{"formula": "low-density amorphous structure of InGaZnO4 at 5.24 grams per cubic centimetre", "case": "Zn atom (neighbours O at 1.98, 1.99 and 2.01 Å; H at 1.73 Å; nearest metal Ga at 3.13 Å; 1.73 Å from the defect) at interstitial H (charge -1; as H on metal; nearest metals Zn at 1.7 Å, Zn at 1.8 Å, Zn at 3.5 Å, Ga at 3.6 Å and In at 3.7 Å)", "xc": "r²SCAN", "remark": "not checked against measurements; a learned potential made the glass; usually not the lowest form at this charge; includes a lasting rearrangement of the glass; without the cell's charged background, about 0.2 eV higher per unit of positive charge; with the core hole its sign may differ", "initial-state Zn 1s core-level binding energy shift relative to the Zn average in the defect-free film [eV]": -0.39, "initial-state Zn 1s core-level shift (CLS) from the same atom's binding energy in the pristine structure [eV]": -0.52}
{"formula": "monoclinic ZrO2", "sg": "P2_1/c, No. 14", "case": "Cl_O defect, charge 0, spin 1/2, on the O site with 3 Zr at a mean 2.09 Å, about C1 symmetry, nucleus: Zr with 7 O at 2.06 to 2.30 Å, 3.3 Å from the atom with the most spin", "xc": "HSE", "N↑ − N↓ in the atom's Voronoi cell [electrons]": 0.021, "s-projected spin magnetization within the atom's PAW sphere [electrons]": 0.001, "d-projected spin magnetization within the atom's PAW sphere [electrons]": 0.014}
{"formula": "substitutional N on the O site in amorphous In-Zn-O (In:Zn = 1:1)", "case": "at an O site originally bonded to Zn at 1.92 Å, Zn at 1.96 Å, Zn at 2.04 Å, In at 2.21 Å", "xc": "HISS", "remark": "a learned potential made the glass; not checked against measurements, and a related check on crystals missed; one site in one model", "energy change on filling the oxygen vacancy from ½N2 (charge 0 before and -1 after, Fermi level at the conduction band edge, negative if favourable) [eV]": 0.49, "energy change on filling the oxygen vacancy from ½N2 (charge +2 before and -1 after, Fermi level at the conduction band edge, negative if favourable) [eV]": 0.92}
{"formula": "amorphous In-Ga-Zn oxide (In:Ga:Zn = 4:2:3)", "case": "O atom (neighbours Zn at 1.95 Å (which has 5 O), In at 2.14 Å (5 O), In at 2.26 Å (5 O), In at 2.28 Å (5 O)), defect-free, quenched sample 3, 1 eV broadening, energy scale calibrated to ZnO's measured peak", "xc": "LAK with a full core hole on r2SCAN geometries", "remark": "not checked against measurements; a learned potential made the glass", "peak absorption cross section at the oxygen K edge (1st peak out of 4) [Mb]": 0.96, "O K-edge absorption cross section at the 2nd of 4 peaks [Mb]": 1.03, "O K-edge absorption cross section at the 3rd of 4 peaks [Mb]": 0.75, "σ_abs at the 4th of 4 O K-edge maxima [Mb]": 0.44}
{"formula": "an isolated pair of neutral Te and Xe atoms", "case": "lowest electronic state found, head-on collision, by centre-of-mass energy", "xc": "scalar-relativistic r2SCAN", "remark": "not checked against measurements", "turning-point distance for a collision energy of 1 eV [Å]": 2.660, "turning-point distance for a collision energy of 3 eV [Å]": 2.268, "turning-point distance for a collision energy of 10 eV [Å]": 1.956, "turning-point distance for a collision energy of 30 eV [Å]": 1.661, "turning-point distance for a collision energy of 100 eV [Å]": 1.320, "turning-point distance for a collision energy of 300 eV [Å]": 1.027}
{"formula": "gas-phase electron-impact dissociative ionization PF2Cl + e⁻ → Cl⁺ + PF2 + 2e⁻", "xc": "r2SCAN-D4//ωB97X-D3(BJ)", "remark": "not checked against measurements", "thermochemical threshold E_th(0 K) [eV]": 16.71}
{"formula": "amorphous SiO2 with 4.1 OH per nm²", "case": "reaction O-H* + O-SiH2(NEt2)* → (O)2SiH2* + HNEt2 (later ligand exchange; following O-H* + SiH2(NEt2)2 → O-SiH2(NEt2)* + HNEt2; the grafted Si is bonded to one O of the surface), 1.45 nm² cell", "xc": "r2SCAN+rVV10", "remark": "may be largely strain; one patch of a glass that a learned potential made", "Si-O bond length of the newly formed bond in the product [Å]": 1.64}
{"formula": "Sr-Zn compound SrZn11", "sg": "I4_1/amd, No. 141", "case": "r2SCAN structure", "xc": "PBEsol + Boltzmann transport with a constant mean free path", "remark": "not checked against measurements", "[ρ(B) − ρ(0)]/ρ(0) (orbital, B ⊥ J, mean of three axes, Bλ = 100 T nm) [%]": 3.5, "[ρ(B) − ρ(0)]/ρ(0) (orbital, B ⊥ J, mean of three axes, Bλ = 1000 T nm) [%]": 63, "longitudinal orbital MR ratio [ρ(B) − ρ(0)]/ρ(0) at Bℓ = 100 T nm, three-axis mean [%]": 1.7, "longitudinal orbital MR ratio [ρ(B) − ρ(0)]/ρ(0) at Bℓ = 1000 T nm, three-axis mean [%]": 19}
{"formula": "B-doped polar orthorhombic ZrO2 (Pca2₁) with B on 6.25% of cation sites and charge-compensating vacancies on 1.56% of O sites", "case": "stress-free, one quasi-random Zr30B2O63 cell", "xc": "LDA", "mean static relative permittivity at constant strain": 23.4, "static relative permittivity ε_r along the long axis a at constant strain": 20.4, "clamped static relative permittivity along b": 24.0, "low-frequency dielectric constant along [001], the polar axis, at constant strain": 25.9}
{"formula": "[Bi(H2PO4)(OH)(H2O)4]⁺ dissolved in water", "case": "pentagonal pyramidal, singlet, ligand bound by 1 phosphoryl O, protonated at phosphoryl O ×2; ligand, in any protonation state: phosphate", "xc": "ωB97M-V/SMD//B3LYP-D4 with no outer waters", "intrinsic atomic orbital (IAO) charge of the Bi atom [e]": 1.81, "total IAO charge on coordinated H2PO4 [e]": -0.82, "partial charge on the hydroxide ligand from intrinsic atomic orbital analysis [e]": -0.46, "average intrinsic atomic orbital (IAO) charge per coordinated water molecule [e]": 0.12, "IAO charge on the most positive H [e]": 0.437}
{"formula": "free-standing (100) film of 2 cation layers cut from body-centred tetragonal (P42/mnm) ZnO", "case": "indexed on a 5.5 × 5.5 × 3.3 Å cell, bare", "xc": "LDA on r2SCAN+rVV10 geometries", "remark": "not checked against measurements", "surface formation energy (mean of both faces) [J/m²]": 0.7, "ΔE vs. bulk WZ (P63mc) [meV per cation]": 461.7, "energy of the crystal that it was cut from relative to the bulk wurtzite (P63mc) phase [meV per cation]": 73.0, "absolute vacuum-level difference between the two surfaces [eV]": 0.00}
{"formula": "copper at the Σ7 (321)[-111] symmetric tilt grain boundary in fcc aluminum", "case": "one solute atom per 1.19 nm²", "xc": "RPBE", "remark": "only its sign in r2SCAN was checked against measurements", "free-surface minus interface segregation energy per solute atom (Rice-Wang, negative = embrittling), with the solute at its as-cleaved surface site [eV]": 0.24}
{"formula": "amorphous oxide with a metal composition of In:Ga:Zn = 4:1:1", "case": "In atom (with a share of the trapped electrons; neighbours O at 2.14, 2.15, 2.20 and 2.22 Å; nearest metal In at 3.02 Å; 1.61 Å from the defect) at an O vacancy (charge 0; the missing O was bonded to 4 In; nearest metals In at 1.6 Å, In at 2.0 Å, In at 2.2 Å, In at 2.6 Å and Ga at 3.7 Å)", "xc": "HSE06 ΔSCF on r2SCAN geometries", "remark": "not checked against measurements; a learned potential made the glass; it may ionize in a larger cell", "core-electron binding energy shift ΔCEBE of In 3d from the In mean in the defect-free film [eV]": -0.55}
{"formula": "NH3 adsorbed on the Rh(111) surface with 1.3 preadsorbed acetylacetonate ligands per nm²", "case": "1.57 nm² cell, acac: acetylacetonate", "xc": "rev-vdW-DF2", "remark": "this method missed its lab check on clean surfaces; the clean surface's cell may differ in width", "adsorption energy relative to that on the clean surface (positive = destabilized) [eV]": -0.15}
{"formula": "gaseous LaCp2(SiMe3)", "xc": "PBE0-D3(BJ)", "d_min(La-C), central atom to ligand [Å]": 2.740, "maximum La-C distance between the central atom and its ligands [Å]": 2.804, "La-L bond length (L bound through Si) [Å]": 3.045, "intrinsic atomic orbital charge on the central La [e]": 0.95, "net Bader charge on the La center [e]": 1.73}
{"formula": "HfN", "sg": "Fm-3m", "case": "Mn migration by the vacancy mechanism, on Hf's site, paired with a vacancy of Hf", "xc": "PBEsol on r2SCAN geometries", "remark": "not checked against measurements", "solute–vacancy binding energy (positive = attractive) [eV]": 0.01}
{"formula": "Langmuir–Hinshelwood step acac(a) + NH3(a) → Hacac(a) + NH2(a) over Pt(111)", "case": "Hacac: acetylacetone (enol), acac: acetylacetonate", "xc": "r2SCAN+rVV10//rev-vdW-DF2", "remark": "not checked against measurements", "energy of reaction with all species adsorbed separately [eV]": 0.26}
{"formula": "Nb–H bond cleavage in adsorbed NbH, leaving Nb* and H*, on NbSi2(10-12) with Si termination", "xc": "harmonic transition-state theory on rev-vdW-DF2", "remark": "this method missed its lab check on barriers; the surface itself rearranges", "base-10 logarithm of the forward reaction rate constant in s⁻¹ at 200 °C": 8.5, "base-10 logarithm of the forward reaction rate constant in s⁻¹ at 300 °C": 9.3, "base-10 logarithm of the forward reaction rate constant in s⁻¹ at 400 °C": 9.9, "log10 of the reverse rate constant in s⁻¹ at 300 °C, per site at unit coverages": 8.9}
{"formula": "bare Ru(0001)", "case": "N atom (bonded to H and 2 C, and to Ru of the surface) of intact adsorbed imidazole, coverage 0.99 per nm²", "xc": "RPBE ΔSCF on r2SCAN+rVV10 geometries", "remark": "not checked against measurements", "core-level N 1s binding-energy shift (relative to N bonded to H and 2 C in gaseous imidazole, after adding the adsorbate-free surface's work function) [eV]": -1.57}
{"formula": "H/Si(100)-(2×1) (1 ML, one H per dimer atom)", "case": "C atom (in C3H7Cl2Si; bonded to 2 H, C and Si) of the adsorbed product of the step Si-H* + Si(nPr)Cl3 → Si-Si(nPr)Cl2* + HCl, coverage 0.85 per nm²", "xc": "PBEsol ΔSCF on r2SCAN+rVV10 geometries", "remark": "not checked against measurements; the product may have lower forms", "core-level C 1s binding-energy shift (relative to C bonded to 2 H, C and Si in gaseous Si(nPr)Cl3) [eV]": -1.64}
{"formula": "metal–ferroelectric–metal stack (P4mm BaTiO3 (001) film, IrAl (001) electrodes with Ir termination, short-circuited)", "case": "16 cation planes thick, ending in TiO2 below and BaO above, CsCl-type IrAl strained to fit the film, abrupt single-domain model", "xc": "r2SCAN+rVV10", "remark": "not checked against measurements; the electrode is strained by up to 6.2%", "net energy change on reversing the polarization from down to up [J/m²]": -0.53}
{"formula": "elementary step Ir(PF3)4* → Ir(PF3)3* + PF3* on IrAl(110) with mixed Al/Ir termination", "xc": "r2SCAN+rVV10//rev-vdW-DF2", "remark": "this method puts whole depositions too far uphill", "energy of reaction with all species adsorbed separately [eV]": -2.39}
{"formula": "aqueous conversion of [Mn(OH)4(H2O)2]⁻ (octahedral, quintet) to [Mn(OH)4(H2O)]⁻ (square pyramidal, quintet)", "case": "balanced by liquid water", "xc": "ωB97M-V/SMD//B3LYP-D4 with 12 explicit outer waters and a learned potential's vibrations", "remark": "not checked against measurements; unsure by about 10 kJ/mol", "ΔG°(25 °C) [kJ mol⁻¹]": 5.0}
{"formula": "a regular C-C bond with added O near the interface of SiO2 on the polar faces of 4H-SiC (model 4)", "case": "1.1 Å into the 4H-SiC from interface 1, the Si face, (0001), of 4H-SiC against SiO2", "xc": "r²SCAN", "remark": "one site in one model; the defect moves or rebonds away from this site; the passivant doesn't stay bonded at the defect; includes a wider rearrangement of the stack; not checked against measurements", "E_bind of O (isolated-atom reference, positive = stable against loss of the atom), same charge +2 with and without the atom [eV]": 6.06, "E_bind of O (isolated-atom reference, positive = stable against loss of the atom), same charge +1 with and without the atom [eV]": 6.12}
{"formula": "gaseous Rh(PF3)", "case": "name: (trifluorophosphine)rhodium", "xc": "binary-encounter-Bethe (BEB) theory on Hartree-Fock orbitals with an ωB97M-V threshold", "remark": "not checked against measurements; Hartree-Fock's electronic state may differ from DFT's", "maximum of the total ionization cross section σ_ion(E) for electron collisions [Å²]": 11.0, "E(σ_max) for electron-impact ionization [eV]": 95}
{"formula": "gas-phase dissociative electron attachment e⁻ + OtBu → tBu⁻ + O", "case": "parent molecule: tert-butoxyl radical", "xc": "B2GP-PLYP-D3(BJ)//ωB97X-D3(BJ)", "remark": "not checked against measurements", "thermochemical threshold E_th(0 K) [eV]": 3.93}
{"formula": "the reaction AlH2(acac)* → AlH2* + acac* on Al/Ni-terminated NiAl(110)", "case": "acac: acetylacetonate", "xc": "rev-vdW-DF2", "remark": "this method puts whole depositions too far uphill", "energy of reaction with all species adsorbed separately [eV]": 1.09}
{"formula": "Al-doped polar orthorhombic Hf0.5Zr0.5O2 (Pca2₁) with Al on 12.5% of cation sites and charge-compensating vacancies on 3.12% of O sites", "case": "stress-free, one quasi-random Hf14Zr14Al4O62 cell", "xc": "r2SCAN+rVV10", "remark": "not checked against measurements; the polar phase is strongly distorted; a more distorted form of the stress-free polar phase is lower; uncertain, as one strain is very soft", "B_VRH [GPa]": 186, "polycrystalline shear modulus in the Hill approximation [GPa]": 74}
{"formula": "La-substituted wurtzite Al0.75Sc0.25N (16.7% cation-site substitution)", "case": "(0001) film at 0% biaxial strain, one quasi-random Al28Sc12La8N48 cell", "xc": "r2SCAN+rVV10", "mean BEC of N perpendicular to c [e]": -2.98, "mean Z*_∥(N), parallel to c [e]": -3.08}
{"formula": "bare CoSi2(111) slab whose topmost trilayer is Si–Co–Si", "case": "surface Si atom (bonded to 3 Co and 3 Si, and to C of the adsorbate; 0.1 Å below the adsorbate-free surface's top heavy atom) beside intact adsorbed Pt(MeCp)Me3, coverage 0.91 per nm²", "xc": "r2SCAN+rVV10", "shortest Si–Co bond [Å]": 2.27, "Si-Co bond length (max) [Å]": 2.29, "minimum Si–Si bond length [Å]": 2.57, "d_max(Si–Si) [Å]": 2.59, "Si–C bond length to the adsorbate [Å]": 2.20}
{"formula": "L21 Ni2TiGa", "case": "r2SCAN structure", "xc": "HSE", "remark": "the lattice has imaginary phonons at 295 K in one or more functionals", "ballistic-limit conductance per cross-sectional area, current crossing the (001) plane [×10¹⁵ S/m²]": 0.649, "ballistic-limit conductance per cross-sectional area, current crossing the (110) plane [×10¹⁵ S/m²]": 0.713, "ballistic-limit conductance per cross-sectional area, current crossing the (111) plane [×10¹⁵ S/m²]": 0.752}
{"formula": "non-crystalline In-Ga oxide of metal composition In:Ga = 2:1", "case": "O atom (bonded to 2 In and 1 Ga; to 3 In without the defect; 2.41 Å from the defect) at an O vacancy holding two H (charge 0; as two H on metals; the missing O was bonded to 4 In; nearest metals In at 2.1 Å, In at 2.2 Å, In at 2.6 Å, In at 2.6 Å and In at 3.5 Å)", "xc": "r²SCAN", "remark": "such values missed their lab check; a learned potential made the glass", "C_Q (e²qQ/h) of ¹⁷O [MHz]": 6.56, "η_Q": 0.17}